Calculated properties

crystal; space group; system; theory; remark; result
Q³ α-cristobalite SiO₂(101) surface (4.9 SiOH nm⁻²); -; band of the O-H stretch of hydrogen-bonded OH bonded to Hf and Si (one mode per cell) at the reacting site before the step O-HfBr3* + H2O → O-HfBr2(OH)* + HBr (earlier: HfBr4 binds at O-H and loses Br as HBr), cell area 1.6 nm²; r²SCAN+rVV10; not checked against measurements; out-of-plane IR intensity per cell 0.7 km/mol
monoclinic ZrO2; P21/c; Zn on Zr's site, charge -1, spin 1/2, about C1 symmetry, nucleus: O with 3 Zr at 2.15 to 2.24 Å and 1 Zn at 2.34 Å, 2.61 Å from the atom with the most spin; r²SCAN on HSE06 geometries; "this charge is never the stable one; in a test radical the isotropic part was over 25% off the all-electron value"; "isotropic hyperfine interaction with the oxygen-17 nucleus -9.13 MHz; uniaxial hyperfine constant b of the oxygen-17 nucleus (A∥ = a + 2b) -7.98 MHz"
amorphous In-Ga-Zn-O (In:Ga:Zn = 1:4:1); -; O atom (neighbours Ga at 1.81 Å (which has 4 O), Ga at 1.92 Å (5 O), In at 2.15 Å (6 O)), quenched sample no. 6, free of defects, convolved with a 1 eV broadening function, energies calibrated on the observed peak of ZnO; r²SCAN with a full core hole; "not checked against measurements; a learned potential made the glass"; "O K-edge absorption cross section at the 1st of 3 peaks 1.26 Mb; σ_abs at O K-edge peak 2 of 3 0.62 Mb; O K-edge absorption cross section at the 3rd of 3 peaks 0.54 Mb"
Al(CH3CH(CH2)CH3)3 adsorbed on Al/Cu-terminated η2-CuAl(001) (axes b < c < a); -; -; detailed balance with unit sticking on rev-vdW-DF2; "this method missed its lab check on binding energies; a pose with a barely broken bond is lower; some starts fell apart, so it may be short-lived"; "log10 of the thermal desorption rate constant k_des in s⁻¹ at 200 °C 3.0; log10 of the thermal desorption rate constant k_des in s⁻¹ at 300 °C 5.7; log10 of the thermal desorption rate constant k_des in s⁻¹ at 400 °C 7.6"
Rh thermal ALD process [RhCl(CO)₂]2/H₂ on Rh(111); -; doses: 10 Pa for 2 s then 100 Pa for 10 s, with 5 s purges; a mean-field microkinetic model on optB88-vdW//rev-vdW-DF2 (worse than guessing on published processes); "this model missed its lab check; the model has no sink for the precursor's carbon, so any that stays limits growth; unlimited, CVD-like growth from an endless supply of gas"; net Rh deposition per ALD cycle at 400 °C 170 atoms/nm²
a 4-atom Pt cluster on θ-TaN(0001), with a full layer of NH in the places of the next N; -; lowest heaped or upright form; DFT-PBEsol; an idealized termination; "smallest Pt-Pt separation within the cluster 2.52 angstrom; shortest bond length to surface N 2.10 angstrom; Σq_Bader over the cluster atoms 0.06 e; net Hirshfeld spin moment of the cluster 0.8 Bohr magnetons; cluster adhesion energy referenced to the unrelaxed gas-phase cluster in its supported shape (positive means bound) 3.22 eV"
gas-phase ligand exchange Ir(EtCp)(cod) + AlH3 → IrH(cod) + AlH2(EtCp); -; cod: 1,5-cyclooctadiene; transition-state theory with Eckart tunneling on PBE0-D3(BJ)//ωB97X-D3(BJ); "not checked against measurements; in ωB97M-V at 300 °C it's limited by the products' separation, so only an upper bound; one step's saddle wasn't found in DFT"; "log₁₀[k∞(100 °C)/(cm³ molec⁻¹ s⁻¹)] -26.5; log₁₀[k∞(200 °C)/(cm³ molec⁻¹ s⁻¹)] -22.2; log₁₀[k∞(300 °C)/(cm³ molec⁻¹ s⁻¹)] -19.3; log₁₀[k∞(400 °C)/(cm³ molec⁻¹ s⁻¹)] -17.4"
GaAl7N8; Cm; Ir on Ga's site, an ordered alloy, with the pure elements as reservoirs; r²SCAN with HSE06 band edges; not checked against measurements; "E_form (EF at midgap) 5.88 eV; favored charge state for the Fermi level at the gap center 0.00 e"
the reaction Al(CH3)2Cl* → Al(CH3)Cl* + CH3* on Al-terminated θ-CuAl2(001) precovered with 3.8 (Cp) per nm²; -; 1.83 nm² cell; harmonic transition-state theory on rev-vdW-DF2; "this method missed its lab check on clean surfaces' barriers; the surface itself rearranges; an adsorbed state may be short-lived; the barrier may be far too high, as the path may not begin at the reactant's lowest pose; the layer rearranges into a higher form than its reference, and a lower one may exist; the search may have missed a lower arrangement of the layer; may be too fast, as any rise to the separated fragments isn't counted"; "log10(kf/s⁻¹) at 200 °C -5.8; log10(kf/s⁻¹) at 300 °C -2.9; log10(kf/s⁻¹) at 400 °C -0.8"
monoclinic HfO2; P21/c; La on Hf's site next to interstitial H, charge 0, atom: O with 1 H at 0.98 Å, 2 Hf at 2.18 to 2.20 Å, 1 La at 2.50 Å and 1 O at 2.57 Å, 1.0 Å from the defect; DFT-r2SCAN; -; "O Bader charge q (ground state) -1.34 e; Δq_Bader(O) relative to the pristine bulk -0.05 e"
fully hydrogen-covered diamond(111), a single H on each outermost C; -; removal of one surface atom as CH(g), 0.88 nm² surface cell; r²SCAN+rVV10; "not checked against measurements; an upper bound"; E_removal (easiest site found, any ligands from the surface) 11.48 eV
(Y, Ti)-codoped Pbcn HfO₂ with 12.5% Y and 6.25% Ti on the cation sublattice and 3.12% compensating vacancies on the O sublattice; -; zero stress, one Hf₂₆Y₄Ti₂O₆₂ special quasirandom structure (SQS); r²SCAN+rVV10; -; "mean Bader net atomic charge on yttrium 2.27 e; mean Bader net atomic charge on hafnium 2.72 e; mean Bader net atomic charge on titanium 2.33 e; mean Bader net atomic charge on oxygen -1.36 e"